FeRhAs4 (P2/m)
functional: DFT-r2SCAN
elastic stiffness constant C44: 71.3 GPa
elastic stiffness constant C55: 135 GPa
elastic stiffness constant C66: 126 GPa
elastic stiffness constant C15: -6.3 GPa
elastic stiffness constant C25: -16.4 GPa
elastic stiffness constant C35: 11.1 GPa

C10H24Cl4CuN4S2 (P-1)
functional: r2SCAN+rVV10
elastic stiffness constant C11: 28.1 GPa
elastic stiffness constant C12: 5.6 GPa
elastic stiffness constant C13: 8.3 GPa
elastic stiffness constant C22: 78.6 GPa
elastic stiffness constant C23: 13.6 GPa
elastic stiffness constant C33: 16.3 GPa

rhombohedral CrTi3Te8 (R-3m)
functional: r2SCAN+rVV10
elastic stiffness constant C11: 69.6 GPa
elastic stiffness constant C12: 21.3 GPa
elastic stiffness constant C13: 18.1 GPa
elastic stiffness constant C33: 30.7 GPa
elastic stiffness constant C44: 7.2 GPa
elastic stiffness constant C14: 0.3 GPa

monoclinic Sc6Ge2BiSe3 (C2/m)
functional: DFT-r2SCAN
elastic stiffness constant C11: 156 GPa
elastic stiffness constant C12: 35.1 GPa
elastic stiffness constant C13: 35.0 GPa
elastic stiffness constant C22: 138 GPa
elastic stiffness constant C23: 57.6 GPa
elastic stiffness constant C33: 137 GPa

orthorhombic Sc6Cu5Si (Cmmm)
functional: DFT-r2SCAN
elastic stiffness constant C44: 58.6 GPa
elastic stiffness constant C55: 61.7 GPa
elastic stiffness constant C66: 31.3 GPa

orthorhombic Ba2SmInTe5 (Cmc21)
functional: r2SCAN+rVV10
elastic stiffness constant C44: 14.3 GPa
elastic stiffness constant C55: 29.9 GPa
elastic stiffness constant C66: 19.1 GPa

NiCuP (F-43m)
functional: DFT-r2SCAN
elastic stiffness constant C11: 231 GPa
elastic stiffness constant C12: 130 GPa
elastic stiffness constant C44: 68.0 GPa

orthorhombic Ti4Fe3Ni (Pmmm)
functional: DFT-r2SCAN
elastic stiffness constant C11: 231 GPa
elastic stiffness constant C12: 71.2 GPa
elastic stiffness constant C13: 77.9 GPa
elastic stiffness constant C22: 219 GPa
elastic stiffness constant C23: 89.4 GPa
elastic stiffness constant C33: 234 GPa

Ba3Al2F12 (Pnnm)
functional: DFT-r2SCAN
elastic stiffness constant C44: 33.5 GPa
elastic stiffness constant C55: 27.6 GPa
elastic stiffness constant C66: 27.6 GPa

orthorhombic YZrAg (Cmcm)
functional: DFT-r2SCAN
elastic stiffness constant C11: 101 GPa
elastic stiffness constant C12: 57.2 GPa
elastic stiffness constant C13: 56.3 GPa
elastic stiffness constant C22: 135 GPa
elastic stiffness constant C23: 43.9 GPa
elastic stiffness constant C33: 141 GPa

cubic LaMgCu4 (F-43m)
functional: DFT-r2SCAN
elastic stiffness constant C11: 124 GPa
elastic stiffness constant C12: 69.6 GPa
elastic stiffness constant C44: 39.5 GPa

trigonal Pd3P2S8 (P-3m1)
functional: r2SCAN+rVV10
elastic stiffness constant C11: 28.5 GPa
elastic stiffness constant C12: 11.0 GPa
elastic stiffness constant C13: 14.8 GPa
elastic stiffness constant C33: 34.9 GPa
elastic stiffness constant C44: 15.4 GPa
elastic stiffness constant C14: 2.1 GPa